Simulation summary

DFT-r2SCAN predicts that AcTh2GeN5 (I4/mcm) has a Bader partial charge averaged over Ac sites of 2.10 e, a Bader partial charge averaged over Th sites of 2.41 e, a Bader partial charge averaged over Ge sites of 1.90 e and a Bader partial charge averaged over N sites of -1.76 e.
r²SCAN+rVV10 predicts that Rb<sub>2</sub>AgCl<sub>3</sub> (Pnma) has a Bader partial charge averaged over Rb sites of 0.85 e, a Bader partial charge averaged over Ag sites of 0.53 e and a Bader partial charge averaged over Cl sites of -0.75 e.
DFT-r2SCAN predicts that LaNiRhGaSb (P4/nmm) has a Bader partial charge averaged over La sites of 1.53 e, a Bader partial charge averaged over Ni sites of -0.68 e, a Bader partial charge averaged over Rh sites of -0.60 e, a Bader partial charge averaged over Ga sites of -0.13 e and a Bader partial charge averaged over Sb sites of -0.12 e.
DFT-r2SCAN predicts that GdP (Fm-3m) has a Bader partial charge averaged over Gd sites of 1.74 e and a Bader partial charge averaged over P sites of -1.74 e.
DFT-r2SCAN predicts that CaLa<sub>3</sub>In<sub>2</sub> (Pmma) has a Bader partial charge averaged over Ca sites of 1.19 e, a Bader partial charge averaged over La sites of 0.95 e and a Bader partial charge averaged over In sites of -2.02 e.
DFT-r2SCAN predicts that actinium tin fluoride (AcSnF₇) (P2₁) has a Bader partial charge averaged over Ac sites of 2.55 e, a Bader partial charge averaged over Sn sites of 2.87 e and a Bader partial charge averaged over F sites of -0.77 e.
r²SCAN+rVV10 predicts that NaLa<sub>4</sub>Se<sub>5</sub> (I4/m) has a Bader partial charge averaged over Na sites of 0.86 e, a Bader partial charge averaged over La sites of 1.62 e and a Bader partial charge averaged over Se sites of -1.46 e.
DFT-r2SCAN predicts that Sc<sub>2</sub>MgRh (Fm-3m) has a Bader partial charge averaged over Sc sites of 1.38 e, a Bader partial charge averaged over Mg sites of 1.18 e and a Bader partial charge averaged over Rh sites of -3.94 e.
DFT-r2SCAN gives Y2Ti2Co15 (R-3m) a Bader partial charge averaged over Y sites of 1.65 e, a Bader partial charge averaged over Ti sites of 1.22 e and a Bader partial charge averaged over Co sites of -0.38 e.
r²SCAN+U gives Sr<sub>2</sub>Co(SeO<sub>3</sub>)<sub>3</sub> (P-1) a Bader partial charge averaged over Sr sites of 1.70 e, a Bader partial charge averaged over Co sites of 1.44 e, a Bader partial charge averaged over Se sites of 2.02 e and a Bader partial charge averaged over O sites of -1.21 e.
DFT-r2SCAN gives VPd<sub>15</sub>Sn<sub>4</sub> (P4/mmm) a Bader partial charge averaged over V sites of 1.29 e, a Bader partial charge averaged over Pd sites of -0.32 e and a Bader partial charge averaged over Sn sites of 0.87 e.
DFT-r2SCAN gives Cu<sub>2</sub>MgAlS<sub>4</sub> (I-42m) a Bader partial charge averaged over Cu sites of 0.63 e, a Bader partial charge averaged over Mg sites of 1.67 e, a Bader partial charge averaged over Al sites of 2.33 e and a Bader partial charge averaged over S sites of -1.32 e.
r²SCAN+rVV10 gives Sc(OH)Br2·5H2O (P-1) a Bader partial charge averaged over Sc sites of 2.21 e, a Bader partial charge averaged over O sites of -1.25 e, a Bader partial charge averaged over H sites of 0.61 e and a Bader partial charge averaged over Br sites of -0.71 e.
DFT-r2SCAN predicts that NdPtGe2 (Immm) has a Bader partial charge averaged over Nd sites of 1.59 e, a Bader partial charge averaged over Pt sites of -1.27 e and a Bader partial charge averaged over Ge sites of -0.16 e.
DFT-r2SCAN gives G-phase Hf<sub>6</sub>Co<sub>16</sub>Si<sub>7</sub> a Bader partial charge averaged over Hf sites of 1.52 e, a Bader partial charge averaged over Co sites of -0.53 e and a Bader partial charge averaged over Si sites of -0.09 e.
DFT-r2SCAN gives Fe<sub>8</sub>GaGe<sub>2</sub> (Immm) a Bader partial charge averaged over Fe sites of 0.13 e, a Bader partial charge averaged over Ga sites of -0.09 e and a Bader partial charge averaged over Ge sites of -0.47 e.
DFT-r2SCAN predicts that YMn₂Al intermetallic (Pmc2₁) has a Bader partial charge averaged over Y sites of 1.51 e, a Bader partial charge averaged over Mn sites of -0.49 e and a Bader partial charge averaged over Al sites of -0.54 e.
DFT-r2SCAN gives La<sub>2</sub>InGe<sub>2</sub> (Pbam) a Bader partial charge averaged over La sites of 1.37 e, a Bader partial charge averaged over In sites of -0.55 e and a Bader partial charge averaged over Ge sites of -1.10 e.
DFT-r2SCAN gives Na2Ag3Cd (R-3m) a Bader partial charge averaged over Na sites of 0.79 e, a Bader partial charge averaged over Ag sites of -0.48 e and a Bader partial charge averaged over Cd sites of -0.13 e.
DFT-r2SCAN predicts that TiFeRhGe (F-43m) has a Bader partial charge averaged over Ti sites of 1.39 e, a Bader partial charge averaged over Fe sites of -0.13 e, a Bader partial charge averaged over Rh sites of -1.06 e and a Bader partial charge averaged over Ge sites of -0.20 e.
DFT-r2SCAN gives Sc8MgHf2 (C2/m) a Bader partial charge averaged over Sc sites of 0.73 e, a Bader partial charge averaged over Mg sites of -0.92 e and a Bader partial charge averaged over Hf sites of -2.47 e.
r²SCAN+rVV10 predicts that C2H8N2O3Pt (P212121) has a Bader partial charge averaged over N sites of -1.12 e, a Bader partial charge averaged over H sites of 0.36 e, a Bader partial charge averaged over Pt sites of 0.77 e, a Bader partial charge averaged over C sites of 1.10 e and a Bader partial charge averaged over O sites of -1.19 e.
r²SCAN+U gives FeGeF<sub>6</sub> (P-1) a Bader partial charge averaged over Fe sites of 1.66 e, a Bader partial charge averaged over Ge sites of 2.82 e and a Bader partial charge averaged over F sites of -0.75 e.
DFT-r2SCAN predicts that Ca<sub>2</sub>AgAu<sub>3</sub>Al<sub>4</sub> (P-4m2) has a Bader partial charge averaged over Ca sites of 1.43 e, a Bader partial charge averaged over Ag sites of -1.12 e, a Bader partial charge averaged over Au sites of -2.63 e and a Bader partial charge averaged over Al sites of 1.54 e.
DFT-r2SCAN gives Zr2NiRh5 (Pbam) a Bader partial charge averaged over Zr sites of 1.73 e, a Bader partial charge averaged over Ni sites of -0.25 e and a Bader partial charge averaged over Rh sites of -0.64 e.
r²SCAN+rVV10 gives LaMnC (P4/nmm) a Bader partial charge averaged over La sites of 0.96 e, a Bader partial charge averaged over Mn sites of 0.70 e and a Bader partial charge averaged over C sites of -1.65 e.
DFT-r2SCAN predicts that CuPtSe3 (C2/m) has a Bader partial charge averaged over Cu sites of 0.46 e, a Bader partial charge averaged over Pt sites of 0.17 e and a Bader partial charge averaged over Se sites of -0.21 e.
DFT-r2SCAN gives Sr2MnPt3Si4 (P-4m2) a Bader partial charge averaged over Sr sites of 1.39 e, a Bader partial charge averaged over Mn sites of 0.56 e, a Bader partial charge averaged over Pt sites of -1.69 e and a Bader partial charge averaged over Si sites of 0.43 e.
DFT-r2SCAN predicts that Sr<sub>2</sub>Fe<sub>3</sub>O<sub>3</sub>Se<sub>2</sub> (Pbam) has a Bader partial charge averaged over Sr sites of 1.54 e, a Bader partial charge averaged over Fe sites of 1.19 e, a Bader partial charge averaged over O sites of -1.39 e and a Bader partial charge averaged over Se sites of -1.24 e.
DFT-r2SCAN predicts that KTlO2 (R-3m) has a Bader partial charge averaged over K sites of 0.82 e, a Bader partial charge averaged over Tl sites of 1.50 e and a Bader partial charge averaged over O sites of -1.16 e.
DFT-r2SCAN gives La<sub>8</sub>NiAl<sub>2</sub> (C2/m) a Bader partial charge averaged over La sites of 0.62 e, a Bader partial charge averaged over Ni sites of -1.73 e and a Bader partial charge averaged over Al sites of -1.63 e.
DFT-r2SCAN predicts that CsRbCN<sub>2</sub> (Cm) has a Bader partial charge averaged over Cs sites of 0.82 e, a Bader partial charge averaged over Rb sites of 0.85 e, a Bader partial charge averaged over C sites of 1.56 e and a Bader partial charge averaged over N sites of -1.62 e.